DFT results

r2SCAN meta-GGA predicts that cubic BN (F-43m) doped with Si on 3.12% of the N sites (2.7×10²¹ cm⁻³) (neutral impurities periodically arranged on sites of 3m symmetry, undoped crystal's r2SCAN cell dimensions, no spin-orbit interaction) (remark: not checked against measurements; another form is close in energy, and other methods may prefer it; other states lie between the host-like edges) has a calculated change in the band gap on doping (between the host-like band edges) of 0.414 eV.

r2SCAN meta-GGA predicts that MgZnO2 (space group 26, Pmc2₁) with an Nb concentration of 6.6×10²⁰ cm⁻³ on Mg sites (3.12% of them) (ordered alloy supercell, periodic charge-neutral doping, pristine r2SCAN lattice constants, SOC not included) (remark: the same calculation in HSE06 missed its lab check) has a calculated change in the band gap on doping (between the host-like band edges) of -0.026 eV.

TASK on r2SCAN geometries predicts that SiGe (F-43m) with Cd on 3.12% of the Ge sites (7.3×10²⁰ cm⁻³) (ordered alloy, periodic array of neutral dopants, at the undoped r2SCAN lattice, no spin-orbit coupling) (remark: the same calculation in HSE06 missed its lab check) has a calculated change in the band gap on doping (between the host-like band edges) of -0.296 eV.

LAK on r2SCAN geometries gives tin-doped α-Ga2O3 (R-3c), 3.12% Ga-site substitution, 1.3×10²¹ cm⁻³ (periodic charge-neutral doping, pristine r2SCAN lattice constants, SOC not included) (remark: the same calculation in HSE06 missed its lab check) a calculated change in the band gap on doping (between the host-like band edges) of -0.060 eV.

r2SCAN meta-GGA gives C-substituted GaP (F-43m, P-site dopant fraction 6.25%, dopant concentration 1.5×10²¹ cm⁻³) (periodic charge-neutral doping, pristine r2SCAN lattice constants, SOC not included) (remark: the same calculation in HSE06 missed its lab check) a calculated change in the band gap on doping (between the host-like band edges) of 0.008 eV.

TASK on r2SCAN geometries predicts that InN in the P63mc structure containing 4.5×10²⁰ carbon impurities per cubic centimeter on 1.39% of the indium lattice positions (periodic neutral doping, host r2SCAN lattice, single mirror plane at the site, without spin-orbit coupling) (remark: the same calculation in HSE06 missed its lab check) has a calculated change in the band gap on doping (between the host-like band edges) of -0.012 eV.

TASK on r2SCAN geometries gives MgZnO2 (Pmc21) with In on 6.25% of the Mg sites (1.3×10²¹ cm⁻³) (ordered alloy, periodic array of neutral dopants, at the undoped r2SCAN lattice, no spin-orbit coupling) (remark: the same calculation in HSE06 missed its lab check) a calculated change in the band gap on doping (between the host-like band edges) of -0.401 eV.

TASK on r2SCAN geometries gives Ge (Fd-3m) with Se on 1.56% of the Ge sites (6.8×10²⁰ cm⁻³) (periodic array of neutral dopants, at the undoped r2SCAN lattice, no spin-orbit coupling, conduction band edge taken at L) (remark: not checked against measurements; the band edge that is followed isn't the host's outermost in this method; its carriers are neither clearly free nor bound) a calculated change in the band gap on doping (between the host-like band edges) of -0.022 eV.

LAK on r2SCAN+rVV10 geometries gives γ-InSe in space group R3m with P on 3.12% of its Se sites, N(P) = 5.3×10²⁰ cm⁻³ (bulk layered, fixed cell of the undoped crystal (r2SCAN+rVV10), periodic neutral dopants, lower-half site (along z) with 3 In nearest neighbors, 3m site, SOC excluded) (remark: the same calculation in HSE06 missed its lab check; another form is close in energy, and other methods may prefer it) a calculated change in the band gap on doping (between the host-like band edges) of -0.079 eV.

LAK on r2SCAN geometries predicts that monoclinic β-Ga2O3 (C2/m) with 1.67% of the Ga atoms replaced by As (6.3×10²⁰ cm⁻³) (neutral dopant in a periodic supercell, site coordinated by 6 O, undoped r2SCAN lattice parameters, Cs site symmetry, without SOC) (remark: not checked against measurements; another form is close in energy, and other methods may prefer it; other states lie between the host-like edges) has a calculated change in the band gap on doping (between the host-like band edges) of 0.182 eV.

r2SCAN meta-GGA gives P-4m2 GaAlAs2 doped with 1.4×10²¹ cm⁻³ Zn (12.5% of the Al sites) (ordered alloy supercell, periodic charge-neutral doping, pristine r2SCAN lattice constants, SOC not included) (remark: the same calculation in HSE06 missed its lab check) a calculated change in the band gap on doping (between the host-like band edges) of -0.084 eV.

HSE06 on r2SCAN geometries gives rutile GeO2 (P42/mnm) containing 2.2×10²¹ cm⁻³ substitutional Ti on Ge sites (6.25% site fraction) (periodic charge-neutral doping, pristine r2SCAN lattice constants, SOC not included) (remark: this method missed its lab check) a calculated change in the band gap on doping (between the host-like band edges) of 0.258 eV.

TASK on r2SCAN geometries predicts that sulfur-doped InSb (F-43m) with a dopant concentration of 2.3×10²⁰ atoms/cm³ (1.56% of the antimony replaced) (periodically arranged neutral impurities, cell dimensions from r2SCAN+rVV10 for the undoped crystal, no spin-orbit interaction) (remark: the same calculation in HSE06 missed its lab check) has a calculated change in the band gap on doping (between the host-like band edges) of -0.095 eV.

HSE06 on r2SCAN geometries gives AlAs (F-43m) with Te on 1.56% of the As sites (3.4×10²⁰ cm⁻³) (periodic array of neutral dopants, at the undoped r2SCAN lattice, no spin-orbit coupling) (remark: this method missed its lab check) a calculated change in the band gap on doping (between the host-like band edges) of -0.024 eV.

r2SCAN on r2SCAN+rVV10 geometries gives 2H-MoSe2 (P63/mmc) with W on 4.17% of the Mo sites (6.7×10²⁰ cm⁻³) (bulk layered crystal, periodic array of neutral dopants, at the undoped r2SCAN+rVV10 lattice, no spin-orbit coupling) (remark: the same calculation in HSE06 missed its lab check) a calculated change in the band gap on doping (between the host-like band edges) of 0.004 eV.

r2SCAN meta-GGA predicts that N-substituted InP (F-43m, P-site dopant fraction 6.25%, dopant concentration 1.2×10²¹ cm⁻³) (periodically arranged neutral impurities, cell dimensions from r2SCAN+rVV10 for the undoped crystal, no spin-orbit interaction) (remark: the same calculation in HSE06 missed its lab check) has a calculated change in the band gap on doping (between the host-like band edges) of -0.539 eV.